A surface Rh atom (bonded to H and 9 Rh; level with the adsorbate-free surface's top heavy atom; one of 3 alike) beside adsorbed atomic H on clean Rh(111) (θ = 1.01 nm⁻²) was studied in PBEsol ΔSCF on r²SCAN+rVV10 geometries, where its BE(Rh 3d5/2) relative to the Fermi edge with single-line experimental calibration equals 306.79 eV and its ΔEB(Rh 3d5/2) relative to the substrate line equals -0.43 eV.